Fe$_{13}$Ga$_{9}$ (space group C2/m, #12), neutral iron vacancy defect (site 5 of 6), 44-atom host supercell, Fe-rich regime | r2SCAN | E$_{f}$: 0.5 eV
Sr$_{2}$SnGe$_{2}$ (space group P4/mbm, #127), neutral germanium-on-tin antisite defect, 30-atom supercell, elemental reference states | r2SCAN (remark: doubtful: the cell's symmetry or starting geometry may have kept it from a lower structure) | E$_{f}$: 0.6 eV
GaAl5As6 (space group P2), neutral Al vacancy (site 3 of 3), 24-atom cell, from the pure elements | N12 (remark: doubtful: it includes the strain energy of another functional's geometry) | E$_{f}$: 3.5 eV
HfZrSn$_{2}$S$_{8}$ (space group C2/m, #12), neutral hafnium-on-tin antisite defect, 24-atom supercell, elemental reference states | HSE06 (remark: doubtful: it includes the strain energy of another functional's geometry) | E$_{f}$: -4.1 eV
La$_{2}$RhNi$_{8}$Al (space group Cmmm, #65), neutral lanthanum vacancy defect, 36-atom supercell, elemental reference states | HSE06 (remark: doubtful: it includes the strain energy of another functional's geometry) | E$_{f}$: 5.1 eV
AgFeS2 (space group I-42d), neutral S-on-Ag antisite, 40-atom cell, from the pure elements | LDA (remark: doubtful: it includes the strain energy of another functional's geometry) | E$_{f}$: 0.8 eV
Au$_{4}$GeSb$_{3}$ (space group Pm$\bar{3}$m, #221), neutral germanium-on-gold antisite defect (next to 6 Sb), 32-atom supercell, elemental reference states | LAK (remark: doubtful: it includes the strain energy of another functional's geometry) | E$_{f}$: 0.4 eV
Pb7SnS4Se4 (space group P2/m), neutral Se-on-S antisite (site 2 of 3), 32-atom cell, from the pure elements | r2SCAN | E$_{f}$: -0.1 eV